formula  system  functional  remark  result
amorphous HfO2 with 6.7 OH per 100 Å² of surface  reaction Hf(NMe2)4 → HfC8H24N4(H)* (in which the surface's O-H bond parts, with what it took from the surface in brackets; Hf(NMe2)4 = tetrakis(dimethylamido)hafnium) at a full inhibitor layer of 1-octanethiol (bound by OctSH + OH* → C8H17S* + H2O; 4.2 per nm²), at a gas pressure of 10 Pa, in a 1.19 nm² simulation cell  transition-state theory on HSE06-D3(BJ)//r2SCAN+rVV10  not checked against measurements; from a constrained structure, not a true saddle; one patch of a glass that a learned potential made; the final products' energy is unknown; with estimated vibrations  log10 of the net rate per site in s⁻¹ at 150 °C, for this reaction in the absence of competing ones -45.7; log10 of the net rate per site in s⁻¹ at 250 °C, for this reaction in the absence of competing ones -38.0; log10 of the net rate per site in s⁻¹ at 350 °C, for this reaction in the absence of competing ones -32.7
methylated amorphous SiO2 (a model of SiOCH), with 2.8 Si-CH3 and 1.4 OH per nm²  bis(1-dimethylamino-2-propoxo)copper adsorbed on a full inhibitor layer of (dimethylamino)trimethylsilane (bound by SiMe3(NMe2) + H* → SiC3H9* + C2H7N; 0.7 per nm²), 1.45 nm² cell  transition-state theory on ωB97M-V//r2SCAN+rVV10  not checked against measurements; one patch of a glass that a learned potential made; the slab may have a lower form; with estimated vibrations  Arrhenius activation energy E_a,des for desorption of the intact molecule, T = 250 °C 0.89 eV; log10[k_des,mol (s⁻¹)] at 150 °C 8.5; log10[k_des,mol (s⁻¹)] at 250 °C 10.5; log10[k_des,mol (s⁻¹)] at 350 °C 11.9
TiN(100) (clean surface)  MoO2Cl2 adsorbed on a full inhibitor layer of 2,2,6,6-tetramethyl-3,5-heptanedione (enol) (bound by Hthd → C11H19O2* + ½ H2; 1.7 per nm²), slab cell with a surface area of 1.78 nm²  optB88-vdW//r2SCAN+rVV10  not checked against measurements; it binds more strongly between the inhibitors; its electronic state is in doubt; the adsorbed precursor is ionized, so this holds only at about one per cell  molecular adsorption energy, E(surface + molecule) − E(surface) − E(molecule) -1.34 eV